DFT results

Crystal; System; Functional; Remark; BE(Rh 3d5/2) relative to the Fermi edge with single-line experimental calibration [eV]; Rh 3d5/2 CLS relative to the substrate component [eV]
adsorbate-free Rh(111); "surface Rh atom (bonded to 9 Rh, and to Si of the adsorbate; 0.1 Å above the adsorbate-free surface's top heavy atom; one of 2 alike) beside reacted SiH2 (split into SiH (on Rh) and H (on Rh)), θ = 1.01 nm⁻²"; PBEsol ΔSCF on r2SCAN+rVV10 geometries; "its lab check passed, but had no case like this; other products may be lower"; 306.91; -0.31